DFT results

r²SCAN run on Zr3Ru4Sn (R-3m) finished: hull distance = 1 meV per atom, cohesive energy = 6.38 eV atom⁻¹, volumetric mass density = 9.70 g/cm³, E_form (SOC) = -0.685 eV atom⁻¹